Crystal & Space group & Method & Enthalpy of mixing ΔH$_{mix}$ from the R3m end members HgZnSTe and HgZnSeTe [meV/atom] \\
\hline
ordered Hg$_{0.5}$Zn$_{0.5}$Se$_{0.25}$S$_{0.25}$Te$_{0.5}$ & Pm & DFT-PBE & 0.462 \\